DFT results

Formula	Space group	System	lab value	Method	Remark	Result
MgGeO3	No. 11	+1.2% (001) biaxial strain	unstrained MgGeO3 (ilmenite, R-3): density = 4.97 g/cm³	HSE06+D3	-	lattice constant a 5.587 Å; lattice constant b 3.010 Å; lattice constant c 7.387 Å; density 3.925 g/cm³; mean distance to the nearest neighbour 1.791 Å; shortest distance from O to its first shell of neighbours 1.720 Å
RuSrTeO6	No. 149	-2.4% strain along the [0001] axis, no transverse cell relaxation	-	MACE-MPA-0+D3(BJ) (machine-learned potential)	-	energy relative to the unstrained cell 2.578 meV/atom; uniaxial stress, positive in tension -2.450 GPa
VAlO4	No. 13	-	-	HSE06 hybrid DFT	-	energy of formation -2.62 eV/atom
WLuO4	No. 13	+2.4% (010) biaxial strain	-	r2SCAN meta-GGA	-	computed band gap 0.00 eV
Ga2AsSb	No. 156	P = 2 GPa	-	GGA-PBEsol	without LO-TO splitting	top optical phonon 263 cm-1
AlB2-type HfB2	P6/mmm	-	-	GGA-PBEsol	-	lowest optical phonon at the zone centre (negative if imaginary) 450.2 cm⁻¹
Sn3Si5	No. 215	-	-	r2SCAN meta-GGA	without LO-TO splitting	top optical phonon 427 cm-1
SnVHf	No. 139	-	-	BLYP	-	density of states within about 0.2 eV of the Fermi level 0.727 states/eV per atom
MgBaPH	No. 186	-	-	GGA-PBEsol	-	static permittivity 13.0
Pt2NbMn	No. 123	-	-	GGA-PBEsol	-	volume 14.6 Å³/atom
Cu3Au-type InPt3	-	+1.6% (111) biaxial strain	-	PET-OMAD-S (machine-learned potential)	-	lowest optical phonon at the zone centre (negative if imaginary) 99.20 cm⁻¹
Sn2Ge3SeTe4	No. 160	-1.6% (11-20) biaxial strain	-	r2SCAN+rVV10	-	strain normal to the (11-20) plane 0.775 %